Calculated properties

r²SCAN+U shifted to the HSE06 gap run on VTlF4 [P21/m] finished: refractive index at 589 nm (along b) = 1.68, refractive index at 589 nm (at 9° from a) = 1.69, refractive index at 589 nm (nearly perpendicular to the ab plane) = 1.71
r²SCAN+rVV10 shifted to the HSE06 gap run on C15H7N3S2 [P21/m] finished: refractive index at 589 nm (along b) = 1.70, refractive index at 589 nm (at 54° from c) = 2.14, refractive index at 589 nm (at 31° from a) = 3.05
r²SCAN+rVV10 shifted to the HSE06 gap run on MgBr6 [P-1] finished: refractive index at 589 nm (at 27° from b) = 1.76, refractive index at 589 nm (at 29° from a) = 1.77, refractive index at 589 nm (at 26° from c) = 3.73
r²SCAN shifted to the HSE06 gap run on PrSbO4 [P21/c] finished: refractive index at 589 nm (along b) = 1.90, refractive index at 589 nm (at 6° from a) = 1.92, refractive index at 589 nm (nearly perpendicular to the ab plane) = 1.95
r²SCAN shifted to the HSE06 gap run on TaSr2K3O6 [C2/m] finished: refractive index at 589 nm (nearly perpendicular to the ab plane) = 1.82, refractive index at 589 nm (at 3° from a) = 1.85, refractive index at 589 nm (along b) = 1.85
r²SCAN shifted to the HSE06 gap run on Li2Cu2O9S2 [P42] finished: refractive index at 589 nm (across c) = 1.67, refractive index at 589 nm (along c) = 1.83
r²SCAN+rVV10 shifted to the HSE06 gap run on Rb2SeBr4Cl2 [I4/mmm] finished: refractive index at 589 nm (across c) = 2.62, refractive index at 589 nm (along c) = 2.25
r²SCAN shifted to the HSE06 gap run on YBa2O3F [P4/nmm] finished: refractive index at 589 nm (across c) = 1.85, refractive index at 589 nm (along c) = 1.87
r²SCAN+U+rVV10 shifted to the HSE06 gap run on WCsOBr4 [C2] finished: refractive index at 589 nm (along b) = 2.18, refractive index at 589 nm (at 43° from c) = 2.33, refractive index at 589 nm (at 22° from a) = 2.39
r²SCAN shifted to the HSE06 gap with spin–orbit coupling run on Bi2Ag2NaCs3 [Pm] finished: refractive index at 589 nm (at 16° from a) = 2.92, refractive index at 589 nm (at 29° from c) = 3.89, refractive index at 589 nm (along b) = 3.80
r²SCAN shifted to the HSE06 gap run on CsCm2Ti2NbO10 [Cm] finished: refractive index at 589 nm (along a) = 2.14, refractive index at 589 nm (along b) = 2.15, refractive index at 589 nm (along c) = 2.20
r²SCAN shifted to the HSE06 gap run on AuScAs2O7 [C2] finished: refractive index at 589 nm (at 29° from a) = 1.92, refractive index at 589 nm (along b) = 1.96, refractive index at 589 nm (at 41° from c) = 2.00
r²SCAN shifted to the HSE06 gap run on Fr3PbHg2F9 [P-3m1] finished: refractive index at 589 nm (across c) = 1.78, refractive index at 589 nm (along c) = 1.79
r²SCAN+rVV10 shifted to the HSE06 gap run on Sr4TeS3 [R-3m] finished: refractive index at 589 nm (across c) = 2.29, refractive index at 589 nm (along c) = 2.28
r²SCAN+rVV10 shifted to the HSE06 gap run on C17H21NO [P-1] finished: refractive index at 589 nm (at 42° from c) = 1.60, refractive index at 589 nm (at 27° from b) = 1.84, refractive index at 589 nm (at 31° from a) = 1.90
r²SCAN shifted to the HSE06 gap run on Sn2P5O15 [Pc] finished: refractive index at 589 nm (nearly perpendicular to the ab plane) = 1.67, refractive index at 589 nm (along b) = 1.71, refractive index at 589 nm (at 7° from a) = 1.77
r²SCAN+rVV10 shifted to the HSE06 gap run on C15H15Cl2N3O4 [P-1] finished: refractive index at 589 nm (at 37° from a) = 1.51, refractive index at 589 nm (at 28° from b) = 1.87, refractive index at 589 nm (at 21° from c) = 1.88
r²SCAN+U shifted to the HSE06 gap run on NiCaLi2F6 [R3] finished: refractive index at 589 nm (across c) = 1.47, refractive index at 589 nm (along c) = 1.46
r²SCAN shifted to the HSE06 gap run on NbLaBa2O6 [R-3] finished: refractive index at 589 nm (across c) = 2.12, refractive index at 589 nm (along c) = 2.09
r²SCAN+rVV10 shifted to the HSE06 gap run on VF5 [P21] finished: refractive index at 589 nm (nearly perpendicular to the ab plane) = 1.75, refractive index at 589 nm (at 3° from a) = 1.78, refractive index at 589 nm (along b) = 1.84
r²SCAN+rVV10 shifted to the HSE06 gap run on PbSrI4 [P2/m] finished: refractive index at 589 nm (along a) = 2.24, refractive index at 589 nm (along c) = 2.29, refractive index at 589 nm (along b) = 2.31
r²SCAN+U shifted to the HSE06 gap run on Ga4NiCdO8 [R3m] finished: refractive index at 589 nm (across c) = 1.99, refractive index at 589 nm (along c) = 2.00
r²SCAN+rVV10 shifted to the HSE06 gap run on SrAs3 [C2/m] finished: refractive index at 589 nm (along b) = 3.95, refractive index at 589 nm (nearly perpendicular to the ab plane) = 3.97, refractive index at 589 nm (at 6° from a) = 4.32
r²SCAN+U shifted to the HSE06 gap run on GaIn2CeI6 [R3] finished: refractive index at 589 nm (across c) = 2.20, refractive index at 589 nm (along c) = 2.16
r²SCAN+rVV10 shifted to the HSE06 gap run on CuNa3Cl6 [R-3m] finished: refractive index at 589 nm (across c) = 1.72, refractive index at 589 nm (along c) = 1.90
r²SCAN shifted to the HSE06 gap run on SrGeV2O8 [P-3] finished: refractive index at 589 nm (across c) = 1.99, refractive index at 589 nm (along c) = 2.05
r²SCAN shifted to the HSE06 gap run on W3RuK2O12 [R-3m] finished: refractive index at 589 nm (across c) = 2.33, refractive index at 589 nm (along c) = 2.56
r²SCAN shifted to the HSE06 gap run on MoBi14O24 [P1] finished: refractive index at 589 nm (at 16° from b) = 2.36, refractive index at 589 nm (at 9° from a) = 2.37, refractive index at 589 nm (at 19° from c) = 2.38
r²SCAN shifted to the HSE06 gap run on Sr3P2O2S6 [P-3m1] finished: refractive index at 589 nm (across c) = 2.15, refractive index at 589 nm (along c) = 2.01
r²SCAN+rVV10 shifted to the HSE06 gap run on HfPu2Tl2Se6 [C2/m] finished: refractive index at 589 nm (perpendicular to the ab plane) = 2.68, refractive index at 589 nm (along a) = 2.93, refractive index at 589 nm (along b) = 3.03
r²SCAN shifted to the HSE06 gap run on GaSr2SbS5 [Cmc21] finished: refractive index at 589 nm (along a) = 2.90, refractive index at 589 nm (along b) = 2.66, refractive index at 589 nm (along c) = 2.79
r²SCAN shifted to the HSE06 gap run on MgGeP2O8 [C2/m] finished: refractive index at 589 nm (along b) = 1.68, refractive index at 589 nm (at 23° from a) = 1.69, refractive index at 589 nm (at 24° from c) = 1.71